r2SCAN gives AlYBN3 (P3m1) a cell volume per atom of 11.3 A^3/atom.
PBE gives Co3Pd (R-3m) a cell volume per atom of 12.2 A^3/atom.